Simulation summary

Pt₂HfS₆ [C2/m] was studied in r2SCAN+rVV10, where its formation energy equals -0.9 eV per atom. Within r2SCAN, HfIr₃H [R3m] is found to have a formation energy of -0.6 eV per atom.